r2SCAN gives Ti2Ni2RhIrAl2 (P-4m2) a bulk modulus K of 200 GPa.
r2SCAN predicts that TmPtGe (Pnma) has a bulk modulus K of 140 GPa.
r2SCAN gives the zirconium manganese gallium germanide ZrMn6GaGe5 (P-6m2, hexagonal) a bulk modulus K of 138 GPa.
r2SCAN+rVV10 predicts that the lanthanum indium sulfide La3InS6 (Cmc21, orthorhombic) has a bulk modulus K of 62 GPa.
r2SCAN predicts that the Mn-Fe-Ni compound MnFeNi4 (C2/m, monoclinic) has a bulk modulus K of 183 GPa.
r2SCAN+U gives the barium nickel ruthenium oxide Ba2NiRuO6 (R-3m, rhombohedral) a bulk modulus K of 120 GPa.
r2SCAN gives the Ba-Sr compound Ba6Sr (R-3m, rhombohedral) a bulk modulus K of 9 GPa.
r2SCAN predicts that L21 Ni2TiGa has a bulk modulus K of 185 GPa.